Calculated properties

crystal; space group; system; functional; remark; lowest zone-center optical phonon frequency (negative if imaginary) [cm-1]
Ta2Co3Al; P4/mmm, No. 123; -; DFT (PBEsol); -; 85.09
Ti3Se2Te4; P-3m1; -; HSE06+D3(BJ); -; 33.79
Fe4CoAl5; P4/mmm, No. 123; -; MACE-MPA-0 (machine-learned potential); -; 107.0
TiCuSiP; P4/nmm; -; MACE-MPA-0 (machine-learned potential); -; 99.90
Hf4C2AsS; P-6m2, No. 187; -; PET-OMat-S (machine-learned potential); -; 75.01
Ga2PAs; P-4m2, No. 115; in the In2PAs lattice; PBEsol+D3(BJ); -; 91.85
Ti2Au2AlGa; P-4m2, No. 115; -; HSEsol+SOC; -; 107.6
InAlB2P4; I-42m, No. 121; -; MACE-MPA-0 (machine-learned potential); -; 92.88
HfFe2; Fd-3m, No. 227; in the HfMo2 lattice; PET-OMat-S (machine-learned potential); -; -86.37
TaNbCo2; P21/m; -; MACE-MPA-0 (machine-learned potential); -; 47.12
MoCr3B4; Pm, No. 6; -; PET-OMat-S (machine-learned potential); -; 208.5
C3H9ISn; P21/m; at 4.5 GPa; HSE06+D3(BJ); doubtful: the cell isn't fully relaxed; -176.8
antiperovskite Ba3SnO; Pm-3m; +1.5% uniaxial strain along [001]; r2SCAN meta-GGA; -; 41.81
CrCoFe6; I4/mmm, No. 139; -; DFT (PBEsol); doubtful; 182.4
Ta7Au6; R-3m, No. 166; -; PET-OMAD-S (machine-learned potential); -; -40.93
LiYNiSn; F-43m, No. 216; -; DFT (PBEsol); -; 145.8